iridium [Fm-3m, cubic], Sb randomly substituted for Ir, 2.9 for every 100 atomic sites of the perfect crystal / GGA-PBEsol / g(E_F), electronic density of states per atom at the Fermi level: 0.89 states/(eV atom)
cobalt monosilicide [P2_13, cubic], freestanding 1.86 nm thick membrane with (110) surface orientation, made, 36 atomic layers thick, Si termination on both surfaces, each cut 0.58 Å above the underlying Co/Si plane / PBEsol on rescaled r2SCAN geometries (remark: functionals differ widely on its moments) / g(E_F), electronic density of states per atom at the Fermi level: 0.458 states/(eV atom)
PtSi [Pnma], free-standing 1.68 nm thick (100) film, 24 atomic layers, both faces Si-terminated and cut 0.96 Å above the next Pt layer / r2SCAN meta-GGA / g(E_F), electronic density of states per atom at the Fermi level: 0.238 states/(eV atom)
ruthenium aluminide [Pm-3m, cubic], Sn randomly substituted for Al, 11.8 defects per 100 lattice sites, i.e. 24% of the Al sublattice / GGA-PBEsol / g(E_F), electronic density of states per atom at the Fermi level: 0.79 states/(eV atom)
non-crystalline Ni60Al15N25, melt-quench structure, spins initialised parallel / r2SCAN on PBEsol geometries (remark: some light atoms bonded to each other; this functional tends to overestimate metals' moments; a learned potential made the glass) / total DOS per atom at the Fermi energy: 0.52 states/(eV atom)
nickel monosilicide [Pnma, orthorhombic], Ru randomly substituted for Ni, 3.1 defects per 100 lattice sites, i.e. 6% of the Ni sublattice / LDA on PBEsol geometries / g(E_F), electronic density of states per atom at the Fermi level: 0.27 states/(eV atom)
FeSi2 [P4/mmm], randomly placed Si vacancies, 6.2 per 100 lattice sites, or 9% of the Si sites, begun with parallel moments / LDA on PBEsol geometries (remark: not fully relaxed) / g(E_F), electronic density of states per atom at the Fermi level: 0.36 states/(eV atom)
non-crystalline Ru72Si18N10, melt-quench model / LDA on PBEsol geometries (remark: a learned potential made the glass) / total DOS per atom at the Fermi energy: 0.82 states/(eV atom)
niobium disilicide [P6_222, hexagonal], freestanding 1.13 nm thick membrane with (10-11) surface orientation, made, 29 atomic planes thick, silicon outermost on each side, initially 0.67 Å from the silicon plane beneath / r2SCAN meta-GGA (remark: partly reconstructed from the ideal cut) / g(E_F), electronic density of states per atom at the Fermi level: 0.319 states/(eV atom)
copper dialuminide [I4/mcm, tetragonal], F atoms randomly occupying interstitial sites, 2.9 for every 100 atomic sites of the perfect crystal / GGA-PBEsol / g(E_F), electronic density of states per atom at the Fermi level: 0.33 states/(eV atom)
hafnium mononitride [Fm-3m, cubic], freestanding 1.17 nm thick membrane with (111) surface orientation, made, atomic layers: 9, termination: Hf on both faces / PBEsol + non-self-consistent spin-orbit coupling on rescaled r2SCAN geometries (remark: functionals differ widely on its moments) / g(E_F), electronic density of states per atom at the Fermi level: 0.764 states/(eV atom)
triniobium aluminide [Pm-3n, cubic], Al randomly substituted for Nb, 6.2 defects per 100 lattice sites, i.e. 8% of the Nb sublattice / LDA on PBEsol geometries / g(E_F), electronic density of states per atom at the Fermi level: 1.1 states/(eV atom)